Simulation summary

## Zn2MgSSe2 [Imm2, No. 44]
SCAN+rVV10 results
calculated largest energy gap near the Fermi level: 2.258 eV
calculated HOMO-LUMO gap: 2.258 eV

## magnesium sulphide [P42/mnm, No. 136], As atom occupying a S lattice site, 1 in 16
r2SCAN+rVV10 results
calculated largest energy gap near the Fermi level: 2.135 eV
calculated HOMO-LUMO gap: 0.953 eV

## AlNb5 [Cmmm, No. 65], (010) slab, 13.6 Å film
rev-vdW-DF2 results
work function Φ: 4.93 eV

## Y3Ag3Ga8 [C2/m], Lu substituting for Y (17-fold site), 1 in 6
HSE06 results
density of states N(E) averaged over approximately EF ± 0.4 eV: 0.229 states/eV per atom

## Ti2Zr4Ge3 [Amm2, No. 38]
OFR2 results
density of states N(E) averaged over approximately EF ± 0.4 eV: 0.735 states/eV per atom

## Pd3Te4 [C2/m, No. 12]
r2SCAN+D3(BJ) results
atomic volume: 23.1 Å3/atom

## ilmenite-type VCuO3 [R-3, No. 148], Ir atom occupying a vanadium lattice site, 1 in 8
r2SCAN results
substitution energy: 6.46 eV

## 1T-tantalum(IV) sulfide, Cr atom occupying a Ta lattice site, 25% Cr
HSE06 results
density of states N(E) averaged over approximately EF ± 0.4 eV: 0.249 states/eV per atom
spin polarization P close to the Fermi level: 1.02 %
M_tot per cell: 2.327 Bohr magnetons
largest local magnetic moment (spin contribution): 2.834 Bohr magnetons